First-principles data

According to HSE06 (partly with r2SCAN force constants) + T-matrix and Boltzmann transport, sodium on the indium site in bixbyite diindium trioxide (C2-symmetric In site, neutral, 1e20 defects/cm³) (remark: the same calculation in r2SCAN missed its lab check) has a reduction of the lattice thermal conductivity at 300 K of 17 % and an added thermal resistivity at 300 K of 16 m K/kW.
At the B3LYP-D4/C-PCM with 12 explicit outer waters level, the aqueous species PO₃(OH)²⁻ (tetrahedral, singlet) shows a mean bond length from P to oxo of 1.531 Å, a mean bond length from P to hydroxide of 1.618 Å, a mean number of hydrogen bonds donated to the outer waters of 1 and a mean number of hydrogen bonds accepted from the outer waters of 8.7.
At the B3LYP-D4/C-PCM level, the first transition state in the aqueous cleavage of the Si-O bond of SiH(SiH3)2-OH (a cluster model of silicon) by HF2⁻ (3 further explicit waters, etchant at 1 mol/L, associative path; at this point: Si-F forms and 2 H transfers) shows a Si-O distance (bond to the leaving group) of 1.690 Å, a magnitude of the imaginary frequency of 114 cm-1, a Si-F distance (forming bond) of 2.154 Å and an angle between the forming bond and the bond to the leaving group of 84 degrees.
At the ωB97M-V//ωB97X-D3(BJ) level, the gas-phase dissociative electron attachment e⁻ + GaMe2(OPh) → GaMe(OPh) + CH3⁻ (remark: not checked against measurements) shows a thermochemical threshold energy at 0 K of 3.19 eV.
At the ωB97M-V/SMD//B3LYP-D4 level, the intermediate in the aqueous cleavage of the Si-O bond of Si(OH)3-OAs(OH)2 (a cluster model of arsenic-doped oxide) by acid hydrolysis with H3O⁺ (3 further explicit waters, etchant at 1 mol/L, associative path; at this point: adduct) shows a Si-O Wiberg bond order (bond to the leaving group) of 0.50, an intrinsic atomic orbital charge on the central Si of 1.88 e and an intrinsic atomic orbital charge on the leaving O of -0.79 e.
According to r2SCAN molecular dynamics, the recoil ejection of O from the surface of rearranged form of bare β-Ga2O3(010) (kick along the outward normal to the O atom, which has 2 O-Ga bonds to the surface and is outermost, 1.37 nm² cell at 0 K) (remark: not checked against measurements) has a threshold recoil energy of 8.06 eV and a ratio of the threshold recoil energy to the frozen-atom removal energy of 1.27.
At the rev-vdW-DF2 level, the reaction Rh(acac)(cod)* → Rh(CH3C(O)CHC(CH2)O)(cod)* + H* on Rh(111) precovered with 5.7 NH per nm² (1.57 nm² cell, acac: acetylacetonate, cod: 1,5-cyclooctadiene) shows a C-H distance in the transition state (breaking bond) of 1.50 Å, a magnitude of the transition state's imaginary frequency (rigid slab) of 959 cm-1, a net Bader charge on the adsorbate in the transition state of -0.58 e and a zero-point correction to the forward barrier of -0.19 eV.
According to r2SCAN+rVV10//rev-vdW-DF2, the reaction Ti(C₂H₅)(CH₃)Cl₂* + H* → Ti(CH₃)Cl₂* + C₂H₆* on Al-terminated Al₃Ti(110) (remark: the same calculation in rev-vdW-DF2 missed its lab check) has an activation barrier from the separately adsorbed reactants of 0.87 eV.
According to rev-vdW-DF2//r2SCAN+rVV10, MoCl5 adsorbed on a full inhibitor layer of aniline (bound by aniline → C6H6N* + ½ H2; 4.5 per nm²) on pristine TiN(100) (1.78 nm² cell) (remark: not checked against measurements; it binds more strongly between the inhibitors; its electronic state is in doubt; the adsorbed precursor is ionized, so this holds only at about one per cell) has a molecular adsorption energy (negative if bound) of -0.95 eV.
According to PBEsol ΔSCF on HSE06 geometries, a Si atom (bonded to 4 O at 1.60 to 1.64 Å; 4.0 Å into the amorphous SiO2 from the interface) in a stack of SiO₂/4H-SiC(1-100) (remark: atoms' shifts narrowly missed their lab check; one small model of the interface; the frozen core made Si's shifts 12% too large in test molecules; includes this model's interface dipole) has a core-level Si 2p binding-energy shift (relative to the mean line inside the 4H-SiC) of 2.52 eV, an initial-state part of the Si 2p shift (relative to the mean line inside the 4H-SiC) of 1.01 eV and a final-state (screening) part of the Si 2p shift (relative to the mean line inside the 4H-SiC) of 1.51 eV.
According to RPBE//PBE0-D3(BJ), the gas-phase reaction Al(dmap)Cl2 → Al(CH3N(CH2)CH3)Cl2 + CH3CHO (dmap: 1-dimethylamino-2-propoxide) (remark: the same calculation in ωB97M-V missed its lab check on main-group barriers) has an activation enthalpy at 298 K (one step) of 219.0 kJ/mol.
According to r2SCAN+rVV10//rev-vdW-DF2, the SiH₃SiH₂* ⟶ SiH₃* + SiH₂* dissociation on the mixed Ru/Si-terminated (110) facet of RuSi (CsCl type) (remark: the same calculation in rev-vdW-DF2 missed its lab check; a bond is so stretched that an adsorbate may be little more than its pieces) has an activation barrier from the adsorbed reactant of 0.99 eV.
At the r2SCAN level, F on O's site in amorphous In-Ga oxide (In:Ga = 2:1) (at an O site originally bonded to Ga at 1.84 Å, In at 2.11 Å, In at 2.20 Å) (remark: a learned potential made the glass; not checked against measurements; one site in one model) shows a transition level below conduction band (+1/-1) of -1.14 eV.
According to r2SCAN, Mg-doped polar orthorhombic Hf₀.₅Zr₀.₅O₂ (Pca2₁) with Mg on 3.12% of cation sites and charge-compensating vacancies on 1.56% of O sites ((001) film at -3% biaxial strain, one quasi-random Zr16Hf15MgO63 cell, uniform polarization reversal with oxygen crossing the cation planes, through Pbcm) (remark: the same calculation in r2SCAN+rVV10 missed its lab check; real films switch at far lower fields) has an intrinsic coercive field from the path's steepest slope (forward) of 17.7 MV/cm and an intrinsic coercive field from the path's steepest slope (backward) of 18.0 MV/cm.
At the ωB97M-V//ωB97X-D3(BJ) level, the gas-phase dissociative ionization e⁻ + Zn(CH2SiMe3)Cl → Zn(CH2SiMe3) + Cl⁺ + 2 e⁻ (remark: not checked against measurements) shows a thermochemical threshold energy at 0 K of 17.68 eV.
According to r2SCAN+rVV10, one Nb atom on free-standing monolayer h-BN with a four-atom hole (one N and its three neighbours) whose 6 rim atoms are replaced by O (remark: this method missed its lab check) has a binding energy (at its deepest site, against the free atom, positive if bound) of 0.86 eV, an energy relative to bulk Nb (at its deepest site) of 5.90 eV and an energy relative to an adatom on the pristine sheet (at its deepest site) of 0.07 eV.
At the HSE06 level, interstitial oxygen in monoclinic ordered Hf₀.₅Zr₀.₅O₂ [Pc] (polar orthorhombic phase, Hf and Zr in alternate (001) planes, charge -1, spin 1/2, about C1 symmetry, nucleus: O with 1 O at 2.00 Å, 2 Hf at 2.07 to 2.44 Å and 2 Zr at 2.11 to 2.87 Å, part of the defect and with the most spin) (remark: this charge is never the stable one) shows a principal ¹⁷O hyperfine value (smallest in size) of 25.5 MHz, a principal ¹⁷O hyperfine value (middle in size) of 27.0 MHz, a principal ¹⁷O hyperfine value (largest in size) of -243 MHz and a core-polarization part of the isotropic ¹⁷O hyperfine coupling of 77.8 MHz.
According to scalar-relativistic LDA, a two-atom system of uncharged N and Ge in free space (lowest electronic state found, relative to the separate atoms) (remark: not checked against measurements) has an interaction energy (1.5 Å apart) of -4.552 eV.
At the PBEsol level, the band of the Si-H stretch of SiH3 bonded to Si (the lower in wavenumber of 2 such; one mode per cell) at the reacting site after the step SiH4(g) → SiH3* + H* (at an atom of a step's edge and the lower terrace's nearest (bare Si and bare C); with very narrow terraces) on otherwise H-covered 4H-SiC(000-1) with bilayer steps (2.6 nm² cell) (remark: not checked against measurements; the product may have lower forms; rough, from few k-points) shows an infrared intensity (per cell, summed over both in-plane directions) of 1.3 km/mol.
According to RPBE//rev-vdW-DF2, H₂* on Ir(111) at an acac precoverage of 1.9 nm⁻² (1.61 nm² cell, acac: acetylacetonate) (remark: the same calculation in rev-vdW-DF2 missed its lab check on clean surfaces; an adsorbed state may be short-lived) has an adsorption energy (negative if bound) of 0.02 eV.
According to transition-state theory on ωB97M-V//r2SCAN+rVV10, the reaction N-H* + PCl3 → N-PCl2* + HCl on amorphous Si2N2O with 1.7 NH2, 3.4 OH and 3.4 NH per nm² (1.18 nm² cell, gas at 10 Pa) (remark: r2SCAN+rVV10 missed its lab check on sticking probabilities; its edge-sharing tetrahedra may be unusually reactive; one patch of a glass that a learned potential made; the saddle covers only part of the step; the slab has a lower form) has a Arrhenius activation energy of the reaction from the adsorbed state (250 °C) of 1.11 eV, a log10 of the rate constant of the reaction from the adsorbed state in s⁻¹ (250 °C) of 0.4 and a log10 of the reaction probability per collision (250 °C) of -11.3.
At the B2GP-PLYP-D3(BJ)//ωB97X-D3(BJ) level, dissociative ionization of gaseous ScCl₂Br into ScCl₂ + Br⁺ + 2 e⁻ by electron impact (remark: not checked against measurements) shows a thermochemical threshold energy at 0 K of 16.34 eV.
According to r2SCAN+rVV10, B-doped polar orthorhombic ZrO₂ (Pca2₁) with B on 6.25% of cation sites and charge-compensating vacancies on 1.56% of O sites (stress-free, one quasi-random Zr30B2O63 cell, uniform polarization reversal through the tetragonal structure) (remark: the tetragonal structure is distorted) has a mean travel of the anions relative to the cations of 0.483 Å and an effective charge of an anion over its travel of -2.02 e.
According to r2SCAN, a Si dangling bond (backed by three Si) with added F near the interface of HfO2 on Si(001) (0.6 Å into the Si from interface 1, the upper (001) face of Si against HfO2) (remark: one site in one model; the site was built around H, so may be tight; a lower structure may be missing; not checked against measurements) has a passivation reaction energy (negative if exothermic) exchanging atoms with F2 molecules (Fermi level at mid-gap of Si) of -4.61 eV and a passivation reaction energy (negative if exothermic) from HF, releasing 1/2 H2 (Fermi level at mid-gap of Si) of -1.79 eV.